First-principles data

Crystal, Symmetry, Method, Remark, Energy of H2O's fragments side by side in RPBE [eV]
TiW3(001) slab, Immm, RPBE, "on the TiW side of (001), next to Ti and W", -2.56
N5ScZr4(001) slab, I4/m, RPBE, "on (001), O next to Zr, H to N", -0.50